DFT results

Crystal & Space group & Method & Resistivity at 300 K [μΩ cm] \\
\hline
RhIrAl$_2$ & P4/mmm, tetragonal & DFT-r2SCAN & 5.3 \\